According to GW (G0W0@HSE06), antiperovskite SnCa₃O (Pm-3m) has a calculated bandgap energy of 0.71 eV. At the r²SCAN level, Al₂PtPd₈ (C2/m) shows a main component V_zz of the EFG tensor at Al of 0.95 ×10²¹ V/m², a quadrupole asymmetry parameter for aluminum of 0.80, a magnitude of e²qQ/h at the Al site of 3.38 MHz and a highest-frequency Al NQR line of 0.924 MHz. At the r2SCAN+rVV10 level, NbPdSe5 (Cmcm) shows a Pd 4d partial density of states at the Fermi level per eV per Pd atom of 0.13, a Nb 4d partial density of states at the Fermi level per eV per Nb atom of 0.091 and a Se 4p partial density of states at the Fermi level per eV per Se atom of 0.23. According to r²SCAN, PdV₁₂Si₃ (Pmmm) (remark: metallic, and in good metals electrons carry most of the heat) has a K/μ of 2.01, a longitudinal elastic wave velocity (v_l) of 7.19 km s⁻¹, a transverse wave speed c_T of 3.93 km s⁻¹, a mean sound velocity v_m of 4.38 km s⁻¹, a characteristic Debye temperature Θ of 555 K and a minimum phonon thermal conductivity of 1.5 W/mK. At the r²SCAN level, Sr3Ir2O9 (R-3c) shows a bulk modulus B of 91 GPa. According to r2SCAN+rVV10 shifted to the HSE06 gap, In₂BeSe₄ (I-42m) has an index of refraction at 589 nm for light polarized perpendicular to the c-axis of 2.88 and a refractive index n_c at 589 nm of 2.87. According to r²SCAN, ThCu₂Na₂S₄ (C2/m) has an electron effective mass m_n* (density of states) of 1.4 m_0, a conduction band effective density of states N_c at room temperature of 4.4e+19 per cm³, an energy separation between the two lowest conduction bands of 0.83 eV, a hole effective mass of 1.2 m_0, a DOS effective mass m*_DOS (holes) of 2.8 m_0 and a hole effective density of states (Nv) at room temperature of 1.2e+20 per cm³. At the r2SCAN+rVV10 level, ZnPbK₂Cl₆ (R-3) shows a volume per atom of 27.3 Å³ per atom. According to r2SCAN+rVV10, La₂SbTe (R-3m) has a CIE 1976 lightness of 62, a redness (a*) of -2, a CIE b* of -3 and a CIELAB chroma C* of 3. According to r2SCAN+U shifted to the HSE06 gap, ZnMn3O6 (P21/c) has a refractive index n at 58° from [100] (λ = 589 nm) of 2.38, a refractive index n along [010] at λ = 589 nm of 2.60 and a refractive index at 28° from [001] at a wavelength of 589 nm of 2.69. At the r2SCAN+rVV10 level, Al₂GaRbBr₈ (R-3) shows a magnitude of e²qQ/h at the Ga site of 0.664 MHz, a highest-frequency Ga NQR line of 0.332 MHz, a main component V_zz of the EFG tensor at Al of -0.23 ×10²¹ V/m², a quadrupole asymmetry parameter for aluminum of 0.00, a magnitude of e²qQ/h at the Al site of 0.830 MHz and a highest-frequency Al NQR line of 0.249 MHz. At the r²SCAN level, Pt₂YB (P6₂22) (remark: metallic, and in good metals electrons carry most of the heat) shows an electronic heat conductivity λ_e at room temperature by the Wiedemann–Franz–Lorenz law of 11 W/mK, a K/μ of 3.12, a longitudinal elastic wave velocity (v_l) of 4.42 km s⁻¹, a transverse wave speed c_T of 2.09 km s⁻¹, a mean sound velocity v_m of 2.36 km s⁻¹, a characteristic Debye temperature Θ of 277 K and a minimum phonon thermal conductivity of 0.75 W/mK. According to r²SCAN, Ga₃CuCa₃Ge₂ (P-62m) has a ħω_p (intraband, unscreened) of 3.40 eV, a minimum Drude plasma frequency over polarization directions of 3.21 eV, a lowest plasmon excitation energy of 13.50 eV, a solar energy absorption of an opaque layer of 42 %, a fraction of daylight transmitted by a 10-nm-thick film of 15 % and a spectral width of the hyperbolic regime of 0.04 eV. At the r²SCAN level, Sc4Zn (I4/mmm) shows a G-modulus of 37.3 GPa, a Young's modulus of elasticity of 93.4 GPa, a Poisson ratio of 0.25, a ρ of 3.59 g/cm³, a bulk modulus B of 63.0 GPa and an elastic anisotropy index Aᵁ of 1.4. At the r2SCAN+rVV10 level, IrCuRbBr₆ (C2) shows a formation enthalpy of -0.70 eV per atom. At the r2SCAN+U level, AgCuS₂O₈ (R-3) shows a formation enthalpy of -1.14 eV per atom.